Simulation summary

compound & space group & system & method & result \\
\hline
AlCuRu & Imma & -0.5% uniaxial deformation along [001] & r2SCAN & lattice constant a 4.652 Å; lattice constant b 5.022 Å; lattice constant c 6.615 Å; density 8.235 g/cm³; mean distance to the nearest neighbour 2.478 Å; shortest distance from Ru to its first shell of neighbours 2.728 Å \\
AlGa2PAs2 & Imm2 & -2% equibiaxial strain in (010) & PBEsol & lattice constant a 3.882 Å; lattice constant b 4.012 Å; lattice constant c 16.41 Å; density 4.514 g/cm³; mean distance to the nearest neighbour 2.385 Å; shortest distance from P to its first shell of neighbours 2.353 Å \\
MgSn5Se6 & C2/m & - & HSE06 & lattice constant a 7.309 Å; lattice constant b 12.57 Å; lattice constant c 7.312 Å; density 5.719 g/cm³; mean distance to the nearest neighbour 2.848 Å; β of the conventional cell 109.3 ° \\
CuInTlCl2Br2 & Cmcm & - & PBEsol & lattice constant a 6.638 Å; lattice constant b 15.97 Å; lattice constant c 6.664 Å; density 5.766 g/cm³; mean distance to the nearest neighbour 2.652 Å \\